Simulation summary

compound	symmetry	system	method	remark	result	experiment
willemite-II Si3N4	I-43d	+3% biaxial strain in the (001) plane, other dimensions held	HSE06@PBE	-	calculated electronic band gap 5.31 eV	unstrained Si3N4 (amorphous): band gap 5.0 eV (298 K)
HfNbC2	P4/mmm	-	PBE	-	D_calc 10.35 g/cc; mean distance to the closest neighbouring atom 2.272 angstrom; a 3.230 angstrom; c-axis length 4.545 angstrom; mean Hf-site bond distance (CN = 6) 2.280 angstrom	-
Sr2RuSnO6	I4/m	-	BLYP	not the ground state	magnetic moment 0.20 μ_B/atom	-
NiCoAl2	R3m	-	PBE	-	Fermi velocity averaged over the Fermi surface 2.198 10⁵ m/s; electron spin polarization in an energy window around E_F -47.09 %; maximum local spin moment 1.311 μ_B; ħω_p (directional average) 5.153 eV; ω_p (basal plane) 5.189 eV; Drude ħω_p (c-axis component) 5.079 eV	-
CuFeI₄	Cm, no. 8	-	LDA	-	calculated electronic band gap 0.00 eV	-
WP	I41md	+1% uniaxial strain along [100]	SevenNet-0 (machine-learned potential)	-	ΔE vs. the undeformed cell 0.341 meV per atom; uniaxial stress (+ tensile, − compressive) 0.756 GPa	-
Pt₂Ni₂SiGe₃	Pm, no. 6	-	PBEsol	-	minimum distance from Ni to its nearest neighbors 2.264 angstrom; d_max from Ni to its first coordination shell 2.907 angstrom	-
Mg₅Se₄Te	Imm2, no. 44	-	PET-OMAD-S (machine-learned potential)	-	lowest q = 0 optical phonon frequency ν_opt (minus sign if imaginary) 40.98 1/cm	-
Fe₂Ni	I4/mmm, no. 139	-	LDA	-	average DOS within approximately ±0.2 eV of the Fermi level 0.832 states/eV per atom; Fermi velocity averaged over the Fermi surface 3.503 10⁵ m/s; electron spin polarization in an energy window around E_F -34.65 %; maximum local spin moment 2.518 μ_B	-
GaY₂BN₄	Cm, no. 8	-	LDA	doubtful	m_h* (harmonic average over directions) 1.372 m_0	-
In₃AlP₂As₂	Cm, no. 8	+1.5% isotropic strain within the (100) plane	HSE06@PBE	-	calculated electronic band gap 1.19 eV	-
NbW₂CN₂	P3m1, no. 156	P = 8 GPa	PBEsol	-	V/N 12.0 Å3/atom	-